Li₃Cu₃Zn₂Al₆S₁₄ (C222, #21), phosphorus-on-sulfur substitution (PS) / r²SCAN, against HSE06's band edges / dopant acceptor level above the VBM 0.48 eV / depth of the deepest CTL from the closest band edge 0.48 eV
MgBAsO₅ (P2₁/c, #14) / a fit to the RPA's screening (on r²SCAN's bands) / range-separation parameter of the model dielectric function 1.49 Å⁻¹
LaTi₃TaN₅ (Pmmn, #59), (103) facet / r2SCAN / specific surface energy 1.21 J/m2
Ga₄Al₂SbAs₅ (P3m1, #156) / r²SCAN+rVV10 / formation energy -0.42 eV atom⁻¹